{"compound": "orthorhombic nickel germanide", "space_group": "Pnma, No. 62", "system": "applied [001]–[010] shear of +1.12%", "method": "SevenNet-l3i5 (machine-learned potential)", "energy relative to the unstrained cell [meV/atom]": 0.241, "shear stress [GPa]": 0.503}